First-principles data

r²SCAN gives S at the coherent interface of Ir(111) with Ru(0001) (one solute atom per 0.77 nm², matched at 1:1 surface cells, rotated by 0°, Ru strained by 0.5% and 0.5%) (remark: not checked against measurements; an idealized interface, with no sites tried inside the Ru) a minimum segregation energy over all sites, relative to a substitutional site in bulk Ir (negative if bound) of -0.24 eV.